formula & system & functional & remark & E − E$_{v}$ of Si for the vertical 0 → +1 transition [eV] & Franck-Condon relaxation energy in charge state +1 after the vertical transition from 0 [eV] & configuration-coordinate difference ΔQ between the +1 and 0 charge states [amu^½ Å] \\
\hline
interstitial H near the interface of HfO2/SiO2 on Si(001) (model 2) & 0.6 Å into the Si from interface 4, the lower (001) face of Si against SiO2, bonded to 1 O at charge +1, bonded to 1 Hf + 1 Si at charge -1 & HSE06 & one site in one model; one charge is only metastable; its depth differs with its charge; this method missed its lab check; includes rebonding & -0.12 & 1.95 & 9.4 \\